compound	case	method	remark	result
clean (0001) facet of Co	tricarbonyl(cycloheptatriene)molybdenum adsorbed, 0.84 nm² cell, gas at 10 Pa	transition-state theory on rev-vdW-DF2//r²SCAN+rVV10	this method missed its lab check on desorption	log10 of the equilibrium fractional coverage by the intact molecule, ignoring reactions (250 °C) 0.0
bare Mo(110)	reaction MoO2Cl2 → MoO2Cl2* (between the inhibitors) at a full inhibitor layer of CF3C2H4SH (bound by CF3C2H4SH → C3H4SF3* + ½ H2; 5.9 per nm²), 1.54 nm² cell	rev-vdW-DF2//r²SCAN+rVV10	not checked against measurements; the inhibitors move aside, over an unknown barrier; the top may be a constrained point on the way into the layer	transition-state energy (relative to the separated reactants) 3.19 eV
monoclinic ZrO$_{2}$($\bar{1}$11), hydroxylated (4.5 bridging OH per nm²)	reaction O-H* + Zr(NMe2)4 → O-Zr(NMe2)3* + HNMe2 (Zr(NMe2)4 = tetrakis(dimethylamido)zirconium) at a full inhibitor layer of butanethiol (bound by BuSH + OH* → C4H9S* + H2O; 3.0 per nm²), less one molecule per cell,, 1.33 nm² cell, gas at 10 Pa	transition-state theory on ωB97M-V//r²SCAN+rVV10	not checked against measurements; an unconfirmed saddle; other bonds change too; with estimated vibrations	log10 of the net rate per site in s⁻¹, ignoring competing reactions (150 °C) 4.2; log10 of the net rate per site in s⁻¹, ignoring competing reactions (250 °C) 3.9; log10 of the net rate per site in s⁻¹, ignoring competing reactions (350 °C) 2.3
Si(100)(2×1) saturated with one NH$_{2}$/H pair per dimer (all NH$_{2}$ on one side of the row)	reaction N-H* + HfCp(NMe2)3 → N-Hf(C5H5)(NMe2)2* + HNMe2 (HfCp(NMe2)3 = (cyclopentadienyl)tris(dimethylamido)hafnium), 1.18 nm² cell	r²SCAN+rVV10	-	length of the new Hf-N bond in the product 2.09 Å
dimerized (100) face of Si$_{0.5}$Ge$_{0.5}$ (2×1 reconstruction, every dimer atom singly H-terminated)	reaction MoCl5 → MoCl4* + Cl* (opening one of the surface's Si-Ge bonds), 1.22 nm² cell, gas at 10 Pa	transition-state theory on r²SCAN+rVV10	this method missed its lab check on sticking probabilities; a higher saddle may lie on the way; its electronic state is in doubt; one random arrangement of the alloy; other bonds change too; with estimated vibrations	log10 of the prefactor of the reaction from the adsorbed state in s⁻¹ (250 °C) 12.6; log10 of the rate constant of the reaction from the adsorbed state in s⁻¹ (250 °C) 4.1
HfO$_{2}$($\bar{1}$11) (monoclinic, hydroxylated, terminal OH 2.3/nm², bridging OH 2.3/nm²)	reaction O-H* + MoOCl4 → O-MoOCl3* + HCl, 1.31 nm² cell	r²SCAN+rVV10	not checked against measurements	reaction energy (from the separated reactants to the separated products) -1.03 eV
clean (110) facet of W	reaction [C6H6N]* + AlCl3 → Cl* + [C6H6N]AlCl2* at a full inhibitor layer of aniline (bound by aniline → C6H6N* + ½ H2; 2.7 per nm²), 1.48 nm² cell, gas at 10 Pa	transition-state theory on rev-vdW-DF2//r²SCAN+rVV10	not checked against measurements; the product can fall back, so it assumes a further step that takes 1 s; with estimated vibrations	log10 of the net rate per site in s⁻¹, ignoring competing reactions (150 °C) -3.7; log10 of the net rate per site in s⁻¹, ignoring competing reactions (250 °C) -3.0; log10 of the net rate per site in s⁻¹, ignoring competing reactions (350 °C) -3.0
OH/NH-covered β-Si$_{3}$N$_{4}$(0001), with 6.0 OH nm⁻² and 6.0 NH nm⁻²	reaction O-H* + Mo(PhEt)2 → O-Mo(PhEt)(PhEt·H)* (Mo(PhEt)2 = bis(ethylbenzene)molybdenum), 1.50 nm² cell	HSE06-D3(BJ)//r²SCAN+rVV10	not checked against measurements; the slab has a lower form	reaction energy (from the separated reactants to the adsorbed products) -0.27 eV
TiN(100) (clean surface)	bis(ethylcyclopentadienyl)ruthenium adsorbed on a full inhibitor layer of diethyl sulfide (bound by Et2S → C2H5S* + C2H5*; 2.2 per nm²), 1.78 nm² cell	rev-vdW-DF2//r²SCAN+rVV10	not checked against measurements	molecular adsorption energy (negative if bound) -0.80 eV
bare Cu(111)	hydridodimethylaluminium adsorbed on a full inhibitor layer of aniline (bound by aniline → C6H6N* + ½ H2; 5.4 per nm²), less one molecule per cell,, 1.48 nm² cell	r²SCAN+rVV10	-	shortest distance from the molecule's Al to an inhibitor's C 2.51 Å; height of the precursor's Al above the undisturbed layer's top heavy atom 1.7 Å; net Bader charge of the adsorbed molecule -0.01 e
amorphous SiO2 with 4.1 OH per nm²	reaction O-[C10H23Si]* + MoCl5 → O-MoCl4* + [C10H23Si]Cl at a full inhibitor layer of (dimethylamino)dimethyl(octyl)silane (bound by SiMe2(nOct)(NMe2) + H* → SiC10H23* + C2H7N; 2.8 per nm²), less one molecule per cell,, 1.45 nm² cell, gas at 10 Pa	transition-state theory on rev-vdW-DF2//r²SCAN+rVV10	not checked against measurements; one patch of a glass that a learned potential made; the reference layer relaxed to a lower form; the slab has a lower form; with estimated vibrations	log10 of the rate constant of the reaction from the adsorbed state in s⁻¹ (400 °C) -10.5
NiAl(110) (clean surface)	reaction [C4H9S]* + Hf(NMe2)4 → NMe2* + [C4H9S]Hf(NMe2)3 (Hf(NMe2)4 = tetrakis(dimethylamido)hafnium) at a full inhibitor layer of butanethiol (bound by BuSH → C4H9S* + ½ H2; 6.5 per nm²), less one molecule per cell,, 0.92 nm² cell	optB88-vdW//r²SCAN+rVV10	not checked against measurements; a lower path may exist; a surface atom is drawn up, over an unknown barrier; an inhibitor lifts off the surface, over an unknown barrier; from a constrained structure, not a true saddle; the reference layer relaxed to a lower form	transition-state energy (relative to the separated reactants) 1.59 eV; activation barrier (from the adsorbed state) 2.71 eV